Simulation summary

| compound | space group | case | functional | remark | VBM depth below vacuum [eV] |
|---|---|---|---|---|---|
| ferroelectric sodium nitrite(010) | - | t_film = 13.5 Å | BLYP | - | 5.9 |
| CaKCO3F(11-20) | P-6m2 | t_film = 12.9 Å | vdW-DF-cx | - | 5.7 |
| AlGaTeSe | - | sheet | LDA | doubtful | 5.2 |
| alpha-quartz germania(0001) | - | t_film = 9.5 Å | HSEsol | - | 9.6 |